Calculated properties

C18H18Cu3N18Na2O6 (space group P-1) / r²SCAN+rVV10 / compression modulus: 14 GPa